Simulation summary

According to DFT-PBE, Al2Hf3Ba3P2 (P-4m2) has a crystallographic density Dx of 5.036 g cm⁻³, a mean nearest-neighbor separation of 2.834 Å, a unit-cell parameter a of 4.770 Å, a length of lattice vector c of 15.41 Å and an average distance from the P site to its first coordination shell of 2.460 Å.
At the DFT-PBE level, a sheet of WMoTe4 shows a WF of 4.38 eV.